Computed values

formula, method, d(Ta–H) of the new bond in the first product [Å], Mayer's bond order for the new tantalum-hydrogen bond in the first-listed product, Hirshfeld charge of Ta in the first product [e], length of the newly formed Al–Br bond in the second product [Å], Mayer bond order of the second product's new aluminum–bromine bond, Hirshfeld charge on Al in the second product [e]
vapor-phase ligand metathesis of TaHBr4 with AlH3 giving TaH2Br3 and AlH2Br, ωB97X-D3(BJ), 1.74, 0.97, 0.48, 2.25, 1.18, 0.49